First-principles data

amorphous SiO2 surface with 4.1 OH nm⁻², etch step (*O)3SiF + H2O(g) → (*O)2SiF(OH) + *OH (H2O breaking the Si-O back bond), at a site where one Si atom starts bonded to F at 1.58, O at 1.60, O at 1.61, O at 1.64 Å, 1.45 nm² cell / ωB97M-V//r2SCAN+rVV10 (remark: not checked against measurements; one patch of a glass that a learned potential made; one site of one small amorphous model; the reference surface relaxed to a lower form; the surface is metastable, as it has a lower form) / adsorption energy before reaction (negative if bound): -0.63 eV / E(product) − E(separated reactants): -1.30 eV / reaction energy from the separated reactants to the product, at the best site found: -1.37 eV
(111) face of silicon with one hydrogen atom chemisorbed on every outermost atom, reaction Si-H* + AlMe3 → Si-AlMe2* + CH4 (ligand exchange on a hydrogen-ended surface), 1.15 nm² cell / rev-vdW-DF2//r2SCAN+rVV10 (remark: not checked against measurements) / reactant adsorption energy (negative if bound): -0.46 eV / ΔE from infinitely separated reactants to infinitely separated products: -0.74 eV / ΔE (separated reactants → adsorbed products, before desorption): -0.90 eV / desorption energy of the gas-phase product: 0.15 eV